Computed values

Compound, Case, Functional, Result
TaClI4 + HCl → TaCl2I3 + HI (gas-phase protonolysis), -, ωB97X-D3(BJ), distance between the Ta and I atoms of the reacting bond in the first reactant 2.61 Å; Ta–I Mayer bond order in the first reactant (reacting bond) 1.26; net charge on the Ta atom in reactant 1 by Hirshfeld partitioning 0.38 e; reacting H-Cl bond distance in reactant 2 1.28 Å; MBO of the reacting H–Cl bond in reactant 2 0.99
the gas-phase protolysis TaH3I2 + H2 → TaH4I + HI, -, ωB97X-D3(BJ), "distance between the Ta and I atoms of the reacting bond in the first reactant 2.59 Å; Ta–I Mayer bond order in the first reactant (reacting bond) 1.25; net charge on the Ta atom in reactant 1 by Hirshfeld partitioning 0.38 e; r_H–H (reacting bond, reactant 2) 0.76 Å; second-reactant H–H Mayer bond order for the bond that reacts 1.00"
the gas-phase abstraction TaI5 + GeH3 → TaI4 + GeH3I, -, ωB97X-D3(BJ), distance between the Ta and I atoms of the reacting bond in the first reactant 2.61 Å; Ta–I Mayer bond order in the first reactant (reacting bond) 1.26; net charge on the Ta atom in reactant 1 by Hirshfeld partitioning 0.34 e
gas-phase complex formed between TaI5 and HN(CH3)2 before protolysis releases HI and leaves Ta(N(CH3)2)I4, singlet spin state, ωB97X-D3(BJ), Ta-I bond length (bond that breaks during the reaction) 2.69 Å; Mayer bond order of the Ta–I bond broken in the reaction 1.17; H-N bond length (bond that breaks during the reaction) 1.02 Å; Mayer bond order of the H–N bond broken in the reaction 0.94; Ta–N distance (bond formed in the reaction) 2.41 Å; Ta–N Mayer BO (bond made in the reaction) 0.39